Relaxed structures from a DFT study of an O vacancy near the interface of SiO2 on Ge(001)

They can include metastable forms and reference structures, such as a clean host or a free molecule. Learned potentials proposed many of the starting structures, and made any amorphous part.

A periodic cell (Ge96H4O70Si30, charge +2), relaxed in r2SCAN:
200
Lattice="11.3532 0 0 0 11.3532 0 -0.0758 -0.4005 28.642" pbc="T T T"
O 10.721 0.046 0.019
O 0.148 5.65 0.21
O 6.403 10.645 0.337
Ge 10.395 4.39 0.815
Ge 6.902 6.861 0.84
Ge 9.713 10.121 0.774
Ge 2.015 1.883 1.022
Ge 3.669 3.712 0.955
Ge 1.215 6.829 1
Ge 4.696 9.924 1.002
Ge 6.927 1.078 1.12
Ge 8.565 5.529 2.071
Ge 11.191 8.537 2.098
Ge 3.001 -0.004 2.248
Ge 5.464 2.694 2.275
Ge 0.114 2.762 2.3
Ge 2.752 5.5 2.359
Ge 5.649 8.232 2.437
Ge 8.57 -0.036 2.53
Ge 7.099 4.125 3.542
Ge 1.409 9.86 3.528
Ge 9.864 7.04 3.593
Ge 10.014 1.427 3.781
Ge 1.367 4.169 3.847
Ge 4.155 6.899 3.787
Ge 7.081 9.787 3.783
Ge 4.258 1.298 3.868
Ge 8.486 2.79 5.107
Ge 5.686 5.504 5.088
Ge 11.265 5.643 5.113
Ge 2.736 8.418 5.078
Ge 8.51 8.373 5.147
Ge 0.059 11.258 5.092
Ge 2.804 2.734 5.216
Ge 5.669 11.208 5.21
Ge 9.87 4.215 6.545
Ge 7.067 6.953 6.535
Ge 4.177 9.798 6.543
Ge 9.958 9.82 6.515
Ge 1.397 1.302 6.593
Ge 7.108 1.319 6.551
Ge 4.271 4.134 6.574
Ge 1.354 7.014 6.554
Ge 11.302 2.758 7.931
Ge 2.813 5.575 7.94
Ge 5.621 8.371 7.925
Ge 8.522 11.234 7.936
Ge 5.67 2.709 7.993
Ge 8.467 5.579 7.999
Ge 11.318 8.417 8.001
Ge 2.798 11.226 7.992
Ge 9.907 1.328 9.347
Ge 7.051 9.805 9.331
Ge 4.232 1.28 9.396
Ge 1.392 4.144 9.368
Ge 7.071 4.145 9.413
Ge 4.222 6.979 9.377
Ge 9.888 6.99 9.42
Ge 1.376 9.835 9.423
Ge 11.296 -0.061 10.793
Ge 2.8 2.701 10.797
Ge 8.491 2.696 10.791
Ge -0.024 5.552 10.806
Ge 5.63 5.56 10.803
Ge 2.82 8.405 10.792
Ge 8.438 8.416 10.803
Ge 5.645 11.199 10.792
Ge 7.067 1.266 12.195
Ge 4.236 4.109 12.204
Ge 9.922 4.084 12.211
Ge 1.403 7.001 12.194
Ge 7.02 6.993 12.241
Ge 4.225 9.798 12.249
Ge 9.831 9.901 12.179
Ge 1.372 1.303 12.252
Ge 11.301 8.51 13.494
Ge 5.671 2.664 13.607
Ge 2.829 5.541 13.583
Ge 8.463 5.508 13.552
Ge 2.767 -0.157 13.655
Ge 8.412 -0.114 13.707
Ge 11.313 2.689 13.714
Ge 5.601 8.389 13.727
Ge 9.916 7.001 14.792
Ge 4.187 1.285 15.02
Ge 7.103 4.077 15.015
Ge 1.367 4.22 15.051
Ge 4.161 6.947 15.118
Ge 1.362 9.77 15.096
Ge 9.855 1.266 15.155
Ge 6.992 9.812 15.189
Ge 0.393 6.19 16.146
Ge 3.065 3.015 16.3
Ge 2.242 7.857 16.332
Ge 8.703 8.445 16.304
Ge 8.803 3.044 16.443
Ge 5.506 5.301 16.369
Ge 5.49 -0.096 16.547
Ge 11.019 10.899 16.489
H 9.888 4.102 16.631
O 10.033 9.471 16.832
O 4.267 4.165 16.927
O 6.482 1.026 17.486
O 10.868 6.036 17.696
O 2.467 2.336 17.836
O 8.246 7.658 17.82
H 2.497 8.177 17.802
O 4.489 10.401 17.785
O 6.432 5.68 17.859
O 8.37 2.664 18.13
O 5.663 8.094 18.119
O 11.236 0.003 18.206
Si 6.899 7.096 18.491
Si 7.029 1.961 18.685
O 1.245 4.481 18.769
Si 5.079 9.377 18.892
O 5.961 3.07 19.139
Si 2.224 3.256 19.135
Si 0.138 5.595 19.11
O 8.837 10.53 19.189
Si 10.434 10.716 19.458
O 3.563 3.924 19.73
O 6.266 10.049 19.733
O 0.823 6.89 19.814
O 10.955 9.239 19.855
O 7.298 1.088 20.027
O 4.001 8.848 19.982
O 10.333 5.035 20.07
O 7.154 7.081 20.118
Si 7.58 10.859 20.136
O 1.596 2.349 20.324
Si 5.064 3.767 20.253
O 10.62 0.331 20.747
O 5.534 5.238 20.681
Si 0.399 8.165 20.706
O 9.515 2.72 21.024
Si 9.54 4.315 21.258
O 8.045 4.891 21.321
Si 6.844 5.957 21.252
Si 3.256 8.313 21.282
O 1.755 8.861 21.281
O 3.289 6.715 21.498
O 5.067 2.933 21.655
O 7.88 10.472 21.683
Si 10.273 1.508 21.782
O 1.605 4.478 21.833
Si 1.531 2.826 21.869
O 10.965 7.617 22.022
O 0.24 2.109 22.497
Si 2.578 5.617 22.485
O 3.975 9.038 22.617
O 10.286 4.556 22.685
O 2.781 2.354 22.774
O 6.545 6.513 22.782
O 9.335 0.921 22.975
Si 4.147 3.198 22.955
Si 8.091 -0.076 23.059
O 3.77 4.766 23.208
O 6.701 0.719 23.364
O 1.659 6.532 23.457
Si 0.244 7.34 23.487
Si 4.661 9.843 23.741
O 4.331 -0.013 24.084
O 4.946 2.573 24.215
Si 9.88 5.05 24.158
O 8.276 5.157 24.16
O 0.477 8.783 24.198
O 8.285 10.175 24.233
Si 7.12 6.25 24.295
Si 5.543 1.106 24.407
O 10.569 6.491 24.392
O 5.816 9.223 24.579
O 7.778 7.632 24.859
Si 7.401 9.161 25.098
O 10.251 4.065 25.389
O 6.139 5.677 25.477
Si 0.677 9.031 25.773
O 6.068 0.922 25.915
O 8.325 2.373 26.044
O 2.234 8.63 26.151
O 0.443 10.575 26.241
H 11.112 8.174 26.549
Si 9.242 3.622 26.577
O 7.476 9.646 26.627
Si 6.938 1.985 26.79
O 6.058 3.348 26.892
Si 6.566 4.9 26.865
O 8.201 4.84 26.969
Si 2.52 8.537 27.755
Si 0.666 10.928 27.819
O 9.995 3.167 27.922
O 1.485 0.951 28.006
O 4.061 8.938 28.062
O 7.338 1.326 28.202
H 3.92 3.674 28.16
O 5.946 5.575 28.206
Si 7.577 9.327 28.204
O 2.155 7.081 28.327
O 7.401 7.758 28.401
O 1.535 9.661 28.439

A periodic cell (Ge96H4O70Si30, charge +2), relaxed in r2SCAN:
200
Lattice="11.3532 0 0 0 11.3532 0 -0.0758 -0.4005 28.642" pbc="T T T"
O 10.703 0.097 0.048
O 0.123 5.671 0.243
O 6.364 10.666 0.321
Ge 9.674 10.158 0.747
Ge 10.376 4.407 0.843
Ge 6.885 6.89 0.831
Ge 1.995 1.903 1.036
Ge 3.64 3.735 0.966
Ge 4.656 9.94 0.989
Ge 6.882 1.087 1.123
Ge 1.179 6.843 1.058
Ge 8.529 5.54 2.074
Ge 11.14 8.563 2.099
Ge 2.971 0.006 2.252
Ge 5.428 2.704 2.284
Ge 0.087 2.766 2.314
Ge 2.716 5.501 2.392
Ge 5.611 8.245 2.422
Ge 8.526 -0.033 2.524
Ge 7.07 4.13 3.544
Ge 1.373 9.869 3.528
Ge 9.829 7.05 3.594
Ge 9.978 1.423 3.777
Ge 4.131 6.908 3.788
Ge 7.045 9.785 3.777
Ge 4.229 1.3 3.875
Ge 1.337 4.161 3.869
Ge 8.455 2.787 5.104
Ge 5.657 5.506 5.088
Ge 11.232 5.645 5.114
Ge 2.702 8.42 5.073
Ge 8.472 8.372 5.145
Ge 0.022 11.258 5.094
Ge 2.774 2.725 5.228
Ge 5.639 11.205 5.208
Ge 7.079 1.313 6.548
Ge 9.839 4.21 6.542
Ge 7.037 6.949 6.535
Ge 4.145 9.795 6.538
Ge 9.92 9.815 6.511
Ge 1.362 1.294 6.596
Ge 4.242 4.132 6.573
Ge 1.325 7.011 6.551
Ge 11.27 2.752 7.929
Ge 2.781 5.568 7.937
Ge 5.589 8.366 7.918
Ge 8.488 11.225 7.937
Ge 5.637 2.7 7.986
Ge 8.435 5.568 7.995
Ge 11.283 8.409 7.992
Ge 2.763 11.214 7.987
Ge 9.88 1.315 9.342
Ge 7.012 9.797 9.332
Ge 4.195 1.271 9.386
Ge 1.362 4.134 9.367
Ge 7.042 4.128 9.406
Ge 4.198 6.969 9.367
Ge 9.857 6.977 9.41
Ge 1.343 9.819 9.414
Ge 11.275 -0.074 10.785
Ge 2.771 2.687 10.794
Ge 8.458 2.674 10.782
Ge 5.602 5.544 10.791
Ge 11.294 5.538 10.799
Ge 2.787 8.384 10.774
Ge 8.407 8.401 10.79
Ge 5.594 11.188 10.79
Ge 7.026 1.249 12.184
Ge 4.212 4.095 12.195
Ge 9.887 4.062 12.197
Ge 1.386 6.975 12.18
Ge 6.993 6.973 12.226
Ge 4.164 9.784 12.241
Ge 9.807 9.883 12.158
Ge 1.346 1.287 12.254
Ge 8.44 5.488 13.543
Ge 11.292 8.495 13.461
Ge 5.656 2.67 13.605
Ge 2.792 5.502 13.581
Ge 2.719 -0.176 13.683
Ge 8.369 -0.151 13.673
Ge 11.275 2.67 13.703
Ge 5.548 8.362 13.684
Ge 9.951 6.953 14.746
Ge 4.187 1.271 15.007
Ge 7.088 4.077 15.038
Ge 9.797 1.243 15.115
Ge 1.34 4.168 15.063
Ge 4.127 6.927 15.087
Ge 1.284 9.748 15.122
Ge 6.968 9.738 15.134
Ge 0.404 6.159 16.149
Ge 8.664 8.328 16.221
Ge 3.038 2.955 16.315
Ge 2.223 7.842 16.308
Ge 5.456 5.291 16.365
Ge 5.546 -0.103 16.486
Ge 8.793 3.016 16.454
Ge 10.847 10.843 16.475
H 9.888 4.065 16.646
O 4.238 4.127 16.885
O 9.775 9.505 16.907
O 6.556 0.916 17.533
O 10.94 6.074 17.733
O 8.321 7.357 17.668
O 4.526 10.391 17.698
H 2.488 8.139 17.776
O 2.512 2.308 17.893
O 6.266 5.659 17.922
O 5.919 8.205 17.959
O 10.899 0.028 18.17
O 8.385 2.626 18.153
Si 6.949 7.032 18.434
Si 7.054 1.908 18.703
O 1.301 4.474 18.748
Si 5.123 9.34 18.76
Si 0.248 5.627 19.128
O 5.97 2.998 19.15
Si 2.308 3.289 19.158
Si 10.484 10.686 19.565
O 3.643 4.025 19.672
O 3.993 8.627 19.652
O 0.996 6.898 19.817
O 11.192 9.258 19.79
O 6.191 10.034 19.775
O 8.891 10.357 19.932
O 7.322 1.052 20.079
O 10.466 5.065 20.115
O 7.2 7.074 20.062
Si 5.107 3.769 20.251
Si 7.427 10.837 20.349
O 1.746 2.432 20.413
O 11.021 0.422 20.624
O 5.646 5.201 20.712
Si 0.624 8.204 20.695
O 9.621 2.707 20.991
Si 6.946 5.961 21.232
Si 3.498 8.372 21.159
Si 9.643 4.309 21.256
O 8.154 4.9 21.285
O 1.982 8.905 21.269
O 3.487 6.803 21.548
O 5.029 2.924 21.643
Si 10.478 1.507 21.657
Si 1.629 2.931 21.95
O 1.726 4.583 21.876
O 11.136 7.688 21.989
O 4.526 9.268 22.086
O 7.108 10.608 22.08
O 0.317 2.175 22.516
Si 2.72 5.73 22.513
O 9.524 0.595 22.609
O 10.354 4.514 22.701
O 6.682 6.565 22.744
O 2.821 2.474 22.933
Si 5.538 10.127 22.938
Si 4.217 3.285 23
Si 8.197 0.073 23.243
O 3.901 4.864 23.227
O 4.971 0.182 23.47
O 1.793 6.645 23.473
Si 0.351 7.395 23.48
O 7.279 1.305 23.661
O 8.361 5.196 24.149
O 5.093 2.732 24.228
Si 9.961 5.058 24.161
O 0.457 8.837 24.212
O 6.071 9.343 24.225
Si 5.797 1.304 24.331
Si 7.219 6.305 24.277
O 10.686 6.486 24.341
O 8.473 10.273 24.321
O 7.901 7.678 24.843
Si 7.473 9.205 25.041
O 10.289 4.084 25.414
O 6.218 5.737 25.445
Si 0.601 9.053 25.797
O 6.056 0.983 25.896
O 8.344 2.401 26.09
O 2.105 8.556 26.218
O 0.419 10.604 26.27
H 10.946 8.251 26.522
Si 9.264 3.653 26.598
O 7.379 9.644 26.586
Si 6.932 2.022 26.801
Si 6.601 4.953 26.842
O 6.082 3.406 26.892
O 8.235 4.883 26.974
Si 2.464 8.539 27.793
Si 0.647 10.953 27.843
O 10.007 3.188 27.946
O 1.475 0.971 28.021
O 4.009 8.966 28.057
O 7.302 1.35 28.216
H 3.907 3.704 28.177
O 5.952 5.638 28.164
Si 7.537 9.364 28.167
O 2.163 7.096 28.431
O 7.428 7.799 28.433
O 1.491 9.677 28.48

A periodic cell (Ge96H4O70Si30, charge +2), relaxed in r2SCAN:
200
Lattice="11.3532 0 0 0 11.3532 0 -0.0758 -0.4005 28.642" pbc="T T T"
O 8.118 7.94 0.067
O 0.036 5.673 0.347
O 5.681 11.212 0.374
Ge 9.954 10.123 0.455
Ge 10.302 4.364 0.828
Ge 6.938 6.863 0.806
Ge 6.763 1.104 1.012
Ge 3.715 3.683 1.028
Ge 2.067 1.832 1.076
Ge 1.203 6.774 1.09
Ge 4.576 10.019 1.052
Ge 8.473 5.465 2.143
Ge 11.23 8.584 2.081
Ge 8.555 11.247 2.178
Ge 0.096 2.725 2.261
Ge 5.524 2.717 2.354
Ge 2.772 5.458 2.408
Ge 5.7 8.319 2.364
Ge 2.901 11.277 2.365
Ge 9.867 7.038 3.526
Ge 9.937 1.319 3.618
Ge 7.072 4.113 3.642
Ge 1.365 9.825 3.613
Ge 4.217 6.935 3.719
Ge 7.183 9.786 3.666
Ge 1.359 4.116 3.836
Ge 4.271 1.265 3.855
Ge 8.5 2.709 5.083
Ge 5.673 5.53 5.122
Ge 11.257 5.625 5.09
Ge 2.772 8.394 5.086
Ge 8.535 8.364 5.125
Ge 11.338 11.245 5.088
Ge 2.812 2.695 5.229
Ge 5.732 11.175 5.16
Ge 7.111 1.288 6.543
Ge 9.876 4.172 6.505
Ge 1.363 6.988 6.529
Ge 7.076 6.967 6.521
Ge 4.221 9.784 6.511
Ge 9.937 9.809 6.52
Ge 1.37 1.279 6.566
Ge 4.254 4.134 6.568
Ge 11.304 2.747 7.944
Ge 5.637 8.371 7.948
Ge 5.669 2.698 7.987
Ge 2.8 5.562 7.963
Ge 8.474 5.556 7.981
Ge 11.327 8.403 7.996
Ge 2.808 11.209 7.968
Ge 8.511 11.216 7.971
Ge 4.223 1.275 9.381
Ge 9.907 1.318 9.353
Ge 1.385 4.133 9.378
Ge 7.069 4.137 9.397
Ge 4.224 6.972 9.374
Ge 9.888 6.978 9.4
Ge 1.385 9.827 9.405
Ge 7.047 9.799 9.355
Ge 11.306 -0.072 10.812
Ge 2.796 2.691 10.82
Ge 8.491 2.699 10.809
Ge 5.631 5.548 10.816
Ge -0.029 5.552 10.825
Ge 2.821 8.402 10.806
Ge 8.446 8.405 10.826
Ge 5.634 11.2 10.82
Ge 7.069 1.266 12.201
Ge 4.231 4.104 12.214
Ge 9.918 4.092 12.223
Ge 1.398 7.007 12.198
Ge 7.016 6.986 12.245
Ge 9.836 9.899 12.195
Ge 1.37 1.299 12.274
Ge 4.209 9.803 12.261
Ge 11.308 8.514 13.541
Ge 5.664 2.655 13.639
Ge 2.818 5.547 13.605
Ge 8.459 5.513 13.589
Ge 2.764 -0.152 13.708
Ge 8.421 -0.104 13.744
Ge 11.303 2.696 13.744
Ge 5.594 8.387 13.735
Ge 9.922 7.004 14.824
Ge 7.095 4.068 15.027
Ge 4.192 1.288 15.065
Ge 1.345 4.242 15.066
Ge 4.145 6.961 15.125
Ge 1.355 9.782 15.149
Ge 9.852 1.294 15.199
Ge 6.98 9.811 15.175
Ge 0.383 6.207 16.224
Ge 3.036 3.027 16.334
Ge 8.701 8.472 16.32
Ge 5.491 5.306 16.367
Ge 2.251 7.871 16.388
Ge 8.796 3.081 16.497
Ge 5.516 -0.105 16.583
Ge 11.021 10.94 16.573
H 9.874 4.15 16.665
O 10.002 9.527 16.832
O 4.226 4.202 16.928
O 6.622 0.987 17.413
O 2.368 2.352 17.829
O 6.48 5.698 17.788
O 10.845 6.091 17.755
O 8.247 7.694 17.821
O 4.534 10.429 17.831
H 2.543 8.184 17.852
O 5.652 8.097 18.098
O 8.352 2.715 18.171
O 11.255 0.035 18.271
Si 6.895 7.112 18.477
Si 7.023 1.935 18.674
O 1.25 4.555 18.736
Si 5.122 9.378 18.936
O 5.847 2.966 19.022
Si 2.14 3.274 19.144
Si 0.121 5.624 19.177
O 8.9 10.585 19.297
Si 10.489 10.764 19.573
O 3.514 3.855 19.722
O 6.374 10.012 19.696
O 0.779 6.911 19.899
O 11.02 9.282 19.914
O 7.269 1.095 20.023
O 4.052 8.875 20.012
O 10.339 4.948 20.08
O 7.162 7.063 20.084
Si 5.034 3.712 20.184
Si 7.607 10.882 20.214
O 1.447 2.417 20.324
O 5.542 5.203 20.451
O 10.699 0.385 20.841
Si 0.467 8.224 20.796
O 9.482 2.704 21.205
Si 6.798 5.895 21.163
Si 9.528 4.314 21.318
O 8.023 4.862 21.275
O 1.836 8.925 21.294
Si 3.358 8.4 21.388
O 3.308 6.774 21.489
O 5.112 2.964 21.618
O 1.607 4.544 21.811
O 7.854 10.56 21.77
Si 10.299 1.506 21.933
Si 1.51 2.897 21.88
O 11.058 7.734 22.142
Si 2.613 5.667 22.463
O 0.258 2.185 22.597
O 2.809 2.404 22.685
O 10.278 4.705 22.705
O 6.382 6.372 22.662
O 4.088 9.086 22.665
Si 4.175 3.239 22.915
O 9.424 0.815 23.11
O 3.808 4.804 23.141
Si 8.013 0.03 23.157
O 6.803 1.084 23.32
O 1.725 6.521 23.506
Si 0.384 7.435 23.591
O 4.401 0.121 23.898
O 8.292 5.395 24.14
Si 4.097 9.889 24.091
O 4.934 2.678 24.207
Si 9.885 5.233 24.177
Si 6.989 6.319 24.171
O 0.817 8.847 24.245
Si 5.541 1.189 24.32
O 7.889 10.353 24.394
O 10.648 6.631 24.473
O 7.438 7.809 24.553
O 5.389 9.374 24.969
Si 6.994 9.235 25.142
Si 2.005 9.447 25.172
O 10.201 4.194 25.385
O 6.08 5.702 25.387
O 6.035 1.004 25.859
O 8.263 2.481 26.014
O 1.272 10.618 26.066
O 2.465 8.256 26.193
Si 9.182 3.715 26.544
H 9.506 7.756 26.592
Si 6.866 2.069 26.745
O 7.439 9.256 26.717
Si 6.516 4.986 26.788
O 5.997 3.449 26.89
O 8.149 4.937 26.941
Si 8.606 8.467 27.519
Si 1.032 10.832 27.655
Si 2.587 8.291 27.792
O 9.936 3.241 27.894
O 1.823 0.837 28.051
O 5.941 5.797 28.085
O 7.264 1.477 28.189
H 3.974 3.636 28.232
O 4.082 8.699 28.246
O 10.89 -0.391 28.277
O 2.127 6.865 28.366
O 1.617 9.479 28.386

A periodic cell (Ge96H4O70Si30), relaxed in r2SCAN:
200
Lattice="11.3532 0 0 0 11.3532 0 -0.0758 -0.4005 28.642" pbc="T T T"
O 8.121 7.867 0.02
O 0.017 5.67 0.353
O 5.68 11.2 0.386
Ge 9.934 10.107 0.516
Ge 6.934 6.845 0.831
Ge 10.291 4.358 0.859
Ge 6.748 1.097 1.048
Ge 2.046 1.814 1.108
Ge 3.687 3.662 1.062
Ge 1.187 6.759 1.122
Ge 4.568 10.015 1.081
Ge 11.226 8.568 2.104
Ge 8.459 5.444 2.154
Ge 8.536 11.253 2.207
Ge 0.083 2.722 2.276
Ge 5.506 2.701 2.373
Ge 2.748 5.445 2.431
Ge 5.693 8.314 2.365
Ge 2.896 11.265 2.38
Ge 9.857 7.016 3.555
Ge 1.359 9.816 3.641
Ge 9.931 1.313 3.65
Ge 7.056 4.097 3.669
Ge 4.211 6.922 3.734
Ge 7.173 9.773 3.698
Ge 4.261 1.25 3.888
Ge 1.35 4.096 3.873
Ge 8.485 2.697 5.095
Ge 5.663 5.522 5.128
Ge 11.249 5.606 5.099
Ge 8.524 8.349 5.129
Ge 2.764 8.376 5.09
Ge 11.326 11.231 5.098
Ge 2.801 2.674 5.24
Ge 5.721 11.162 5.169
Ge 9.861 4.159 6.525
Ge 1.355 6.972 6.546
Ge 7.064 6.956 6.542
Ge 4.207 9.77 6.53
Ge 9.926 9.792 6.54
Ge 1.355 1.263 6.59
Ge 7.102 1.272 6.564
Ge 4.245 4.121 6.582
Ge 11.292 2.733 7.943
Ge 5.622 8.356 7.947
Ge 5.656 2.685 7.985
Ge 2.791 5.544 7.961
Ge 8.457 5.543 7.98
Ge 11.318 8.388 7.995
Ge 2.792 11.194 7.969
Ge 8.5 11.199 7.97
Ge 4.211 1.259 9.389
Ge 9.896 1.304 9.362
Ge 1.372 4.119 9.389
Ge 7.058 4.12 9.408
Ge 4.211 6.957 9.384
Ge 9.878 6.959 9.41
Ge 1.375 9.808 9.419
Ge 7.034 9.783 9.365
Ge 11.296 -0.085 10.801
Ge 2.785 2.675 10.808
Ge 8.475 2.68 10.8
Ge 5.618 5.532 10.808
Ge 11.309 5.533 10.819
Ge 2.81 8.386 10.801
Ge 8.435 8.388 10.813
Ge 5.621 11.185 10.806
Ge 7.05 1.249 12.204
Ge 4.217 4.088 12.215
Ge 9.9 4.069 12.226
Ge 1.385 6.99 12.202
Ge 7.01 6.967 12.245
Ge 9.827 9.88 12.193
Ge 1.36 1.283 12.274
Ge 4.202 9.787 12.264
Ge 11.296 8.498 13.521
Ge 5.65 2.642 13.619
Ge 2.802 5.528 13.59
Ge 8.449 5.497 13.575
Ge 2.753 -0.171 13.692
Ge 8.404 -0.125 13.719
Ge 11.292 2.676 13.729
Ge 5.583 8.367 13.72
Ge 9.908 6.992 14.82
Ge 7.074 4.059 15.02
Ge 4.177 1.274 15.059
Ge 1.335 4.22 15.066
Ge 4.134 6.94 15.115
Ge 1.34 9.766 15.139
Ge 9.84 1.264 15.187
Ge 6.969 9.79 15.174
Ge 0.372 6.189 16.202
Ge 3.025 3.01 16.314
Ge 8.688 8.455 16.303
Ge 5.469 5.289 16.353
Ge 2.233 7.849 16.363
Ge 8.78 3.053 16.461
Ge 11.003 10.91 16.55
Ge 5.502 -0.122 16.561
H 9.857 4.123 16.635
O 4.211 4.181 16.937
O 9.992 9.495 16.856
O 6.606 0.955 17.428
O 2.368 2.337 17.828
O 6.436 5.683 17.801
O 10.851 6.08 17.756
O 8.224 7.667 17.809
H 2.522 8.158 17.829
O 4.518 10.426 17.835
O 5.635 8.093 18.109
O 8.349 2.696 18.152
O 11.238 0.009 18.262
Si 6.874 7.096 18.467
Si 7.028 1.916 18.662
O 1.26 4.549 18.753
Si 5.104 9.378 18.935
O 5.856 2.949 19.035
Si 2.145 3.257 19.135
Si 0.125 5.616 19.17
O 8.884 10.542 19.303
Si 10.474 10.743 19.557
O 3.515 3.826 19.741
O 6.347 10.013 19.714
O 0.778 6.898 19.913
O 11.013 9.271 19.936
O 7.288 1.086 20.021
O 4.042 8.872 20.026
O 10.347 4.944 20.088
O 7.141 7.051 20.082
Si 5.038 3.687 20.191
Si 7.596 10.868 20.213
O 1.444 2.402 20.317
O 5.537 5.177 20.481
O 10.673 0.375 20.826
Si 0.463 8.209 20.806
O 9.474 2.703 21.205
Si 6.794 5.89 21.168
Si 9.531 4.312 21.32
O 8.028 4.867 21.283
O 1.83 8.91 21.314
Si 3.353 8.39 21.398
O 3.306 6.762 21.498
O 5.112 2.932 21.625
O 1.602 4.526 21.816
O 7.839 10.547 21.773
Si 10.285 1.494 21.92
Si 1.504 2.879 21.87
O 11.057 7.716 22.157
Si 2.611 5.647 22.463
O 0.25 2.163 22.585
O 2.8 2.383 22.68
O 10.278 4.688 22.715
O 6.384 6.371 22.671
O 4.078 9.068 22.684
Si 4.169 3.212 22.914
O 9.409 0.81 23.102
O 3.805 4.78 23.136
Si 8.002 0.017 23.158
O 6.787 1.065 23.329
O 1.726 6.496 23.513
Si 0.386 7.414 23.604
O 4.391 0.099 23.921
O 8.291 5.385 24.138
Si 4.092 9.864 24.117
O 4.916 2.654 24.214
Si 9.881 5.211 24.189
Si 6.99 6.312 24.183
Si 5.532 1.169 24.338
O 0.823 8.823 24.258
O 7.89 10.34 24.396
O 10.652 6.606 24.484
O 7.447 7.799 24.565
O 5.397 9.355 24.978
Si 7.004 9.223 25.162
Si 1.999 9.422 25.206
O 10.19 4.166 25.39
O 6.078 5.695 25.395
O 6.032 0.989 25.872
O 8.26 2.456 26.032
O 1.262 10.595 26.087
O 2.451 8.226 26.219
Si 9.177 3.694 26.566
H 9.536 7.812 26.6
O 7.448 9.255 26.73
Si 6.86 2.054 26.767
Si 6.509 4.976 26.803
O 5.99 3.436 26.878
O 8.143 4.92 26.934
Si 8.617 8.471 27.55
Si 1.008 10.81 27.683
Si 2.576 8.273 27.825
O 9.934 3.234 27.911
O 1.798 0.812 28.074
O 5.932 5.774 28.098
O 7.244 1.471 28.21
H 3.946 3.61 28.264
O 4.065 8.712 28.255
O 10.859 10.931 28.279
O 2.133 6.845 28.4
O 1.587 9.45 28.402
